First-principles data

| formula | space group | case | theory | frequency of the lowest Γ-point optical mode (negative values denote imaginary frequencies) [cm^-1] |
|---|---|---|---|---|
| BCeIr3 | Pm-3m | - | DFT-PBEsol | 46.01 |
| MnFe3PtNi | Pmm2 | - | PET-OMat-S (machine-learned potential) | 96.81 |
| Fe3Ir2Pt4Ni3 | P2/m | - | PET-OMat-S (machine-learned potential) | 74.88 |
| Bi3Cu4K | P4/mmm | - | PET-OMat-S (machine-learned potential) | 32.87 |
| Cr2Ir5Ni | I4/mmm | - | PET-OMat-S (machine-learned potential) | 71.60 |
| Au5Ru4 | I4/mmm | - | SevenNet-l3i5 (machine-learned potential) | 41.10 |
| C7H7NO3S | P-1 | external pressure of 6 GPa | r2SCAN+D3(BJ) | 76.81 |
| CoInRe | I4mm | - | MACE-MPA-0 (machine-learned potential) | 82.05 |
| GeInN2Ti4 | P-6m2 | - | PET-MAD-S 1.6 (machine-learned potential) | 75.95 |
| CuLa2O12Sr2W2 | R-3m | - | PET-OMat-S (machine-learned potential) | -220.4 |
| Pt2PdCo3 | P3m1 | - | EAM (force field) | 49.61 |
| Cd5S4Te2Zn | P3m1 | - | Stillinger-Weber (force field) | 33.99 |